First-principles data

Within r2SCAN, SrCaSi₃ (strontium calcium silicide) (space group Cmcm) is found to have a density of 3.05 g/cm³.

Within r2SCAN+rVV10, Y₂GaSb (yttrium gallium antimonide) (space group Cmcm) is found to have a reflectance (450 nm) of 40 %, a reflectance (550 nm) of 43 %, a reflectance (633 nm) of 42 % and a reflectance (650 nm) of 41 %.